{"compound": "Cd-doped wurtzite ZnS with Cd on 41.7% of cation sites", "system": "stress-free, one quasi-random Zn28Cd20S48 cell", "method": "DFT (PBEsol)", "remark": "not checked against measurements", "static permittivity perpendicular to c (at fixed strain)": 9.14, "static permittivity along c (at fixed strain)": 9.70, "optical permittivity perpendicular to c": 6.12, "optical permittivity along c": 6.25}
{"compound": "Ca and Si co-doped wurtzite GaN (8.33% and 8.33% of cation sites, respectively)", "system": "(0001) film at 0% biaxial strain, one quasi-random Ga40Ca4Si4N48 cell", "method": "r2SCAN meta-GGA", "remark": "not checked against measurements", "static permittivity perpendicular to c (at fixed strain)": 10.17, "static permittivity along c (at fixed strain)": 11.10}
{"compound": "Na and Al co-doped wurtzite ZnO (25% and 25% of cation sites, respectively)", "system": "stress-free, one quasi-random Zn24Na12Al12O48 cell", "method": "DFT-LDA", "remark": "not checked against measurements", "static permittivity perpendicular to c (at fixed strain)": 8.49, "static permittivity along c (at fixed strain)": 8.97}
{"compound": "Mn-doped wurtzite ZnO with Mn on 4.17% of cation sites", "system": "stress-free, one quasi-random Zn46Mn2O48 cell", "method": "HSE06 hybrid DFT", "remark": "not checked against measurements", "static permittivity perpendicular to c (at fixed strain)": 8.14, "static permittivity along c (at fixed strain)": 9.07}
{"compound": "Ca-doped wurtzite Zn0.67Mg0.33O with Ca on 16.7% of cation sites", "system": "stress-free, one quasi-random Zn24Mg16Ca8O48 cell", "method": "r²SCAN+rVV10", "remark": "not checked against measurements", "static permittivity perpendicular to c (at fixed strain)": 7.20, "static permittivity along c (at fixed strain)": 8.85}
{"compound": "Sr and Hf co-doped wurtzite AlN (12.5% and 12.5% of cation sites, respectively)", "system": "stress-free, one quasi-random Al36Sr6Hf6N48 cell", "method": "HSE06 hybrid DFT", "static permittivity perpendicular to c (at fixed strain)": 9.76, "static permittivity along c (at fixed strain)": 11.64}
{"compound": "Mg-doped wurtzite ZnS with Mg on 50% of cation sites", "system": "stress-free, one quasi-random Zn24Mg24S48 cell", "method": "r2SCAN meta-GGA", "remark": "not checked against measurements", "static permittivity perpendicular to c (at fixed strain)": 7.25, "static permittivity along c (at fixed strain)": 7.74, "optical permittivity perpendicular to c": 4.48, "optical permittivity along c": 4.57}
{"compound": "Zn and Ge co-doped wurtzite GaN (25% and 25% of cation sites, respectively)", "system": "stress-free, one quasi-random Ga24Zn12Ge12N48 cell", "method": "HSE06 hybrid DFT", "remark": "not checked against measurements", "static permittivity perpendicular to c (at fixed strain)": 10.01, "static permittivity along c (at fixed strain)": 10.83}